First-principles data

HSE predicts that the C_{O}-S_{O} complex in beta-gallium sesquioxide (charge +1, spin 1/2, on the O site with 3 Ga at a mean 1.91 Å and the O site with 3 Ga at a mean 1.91 Å, about C1 symmetry, nucleus: Ga with 5 O at 1.92 to 2.02 Å, 2.64 Å from the atom with the most spin) (remark: this charge is never the stable one; the isotropic part lacks core polarization) has a principal value of A(⁶⁹Ga) closest to zero of 26.8 MHz, an intermediate-magnitude principal value of the ⁶⁹Ga hyperfine tensor of 26.9 MHz and a ⁶⁹Ga principal hyperfine coupling constant (largest in magnitude) of 49.0 MHz.
HSE predicts that the Mn_{Ga}-H_{i} complex in hexagonal gallium mononitride (charge +1, spin 2, about Cs symmetry, nucleus: Ga with 4 N at 1.94 to 1.97 Å, 3.34 Å from the atom with the most spin, mean of 2 alike) (remark: the isotropic part lacks core polarization) has a principal value of A(⁶⁹Ga) closest to zero of 19.9 MHz, an intermediate-magnitude principal value of the ⁶⁹Ga hyperfine tensor of 20.0 MHz and a ⁶⁹Ga principal hyperfine coupling constant (largest in magnitude) of 23.5 MHz.